Computed values

| Crystal | Symmetry | Theory | Result |
|---|---|---|---|
| Hf2PtAl3 | R-3m | DFT (r2SCAN) | bandgap calculated with spin–orbit coupling (SOC) 0.00 eV |
| ZrNbPd | P4/nmm, No. 129 | DFT (r2SCAN) | interband contribution to ε2 at 0.5 eV 76; interband contribution to ε2 at 0.75 eV 53; interband contribution to ε2 at 1 eV 47; interband contribution to ε2 at 1.25 eV 32; interband contribution to ε2 at 1.5 eV 27; interband contribution to ε2 at 2 eV 24 |
| neodymium oxychloride | P4/nmm, No. 129 | DFT (r2SCAN) | density-of-states mass of conduction electrons 0.52 m_e; electron effective density of states (Nc) at 300 K 9.5e+18 per cm³; spacing of the two lowest CBs 0.41 eV; hole effective mass 2.4 m_e; mh* (DOS) 13 m_e; effective valence band density of states (300 K) 1.2e+21 per cm³ |
| TlPdNpTe3 | P21/m, No. 11 | r2SCAN+rVV10 | mean net atomic charge of Tl from Bader analysis 0.51 e; mean net atomic charge of Pd from Bader analysis -0.23 e; mean net atomic charge of Np from Bader analysis 1.61 e; mean net atomic charge of Te from Bader analysis -0.63 e |
| Tl2ZnV3F12 | C2/m, No. 12 | r2SCAN+U | magnetic moment 0.4 μB per atom |
| In3VF6 | Pnnm, No. 58 | r2SCAN+U shifted to the HSE06 gap | zero-frequency electronic refractive index 2.20; high-frequency dielectric constant ε∞ 4.85; refractive index at 589 nm 2.56; optical birefringence (λ → ∞) 0.778; birefringence at 589 nm 1.376; lowest photon energy with direct absorption coefficient α_dir ≥ 1 μm⁻¹ 2.57 eV |
| TlYS2 | R-3m, No. 166 | r2SCAN+rVV10 | 6s orbital population per Tl atom (occupied states) 1.9; occupied Tl 6s band center relative to the valence band maximum -4.59 eV; 6p orbital population per Tl atom (occupied states) 0.9; 4d orbital population per Y atom (occupied states) 1.7; 3p orbital population per S atom (occupied states) 4.7; occupied S 3p band center relative to the valence band maximum -2.59 eV |
| Sr3Fe2O7 | I4/mmm, No. 139 | r2SCAN+U | Vzz(Fe) -1.62 ×10²¹ V/m²; η of the EFG at Fe 0.00 |